DFT-PBEsol predicts that iron nickel boride (FeNiB2) in Pmc2_1, no. 26 (+0.75% (001) biaxial strain) (remark: doubtful) has a DOS within ~0.2 eV of EF of 0.197 states/eV per atom.
DFT-PBE gives lead silicide (PbSi5) in P3m1, no. 156 a bulk modulus K of 66 GPa.